* Ag impurity at the Σ7 (321)[-111] symmetric tilt grain boundary of face-centered cubic Ir, optimal segregation site, A = 0.83 nm² per solute atom: r2SCAN shortest Ag–Ir interatomic distance involving the solute 2.62 Å, net Bader charge of the Ag solute 0.18 e, silver solute atomic volume from Voronoi analysis 16.2 Å^3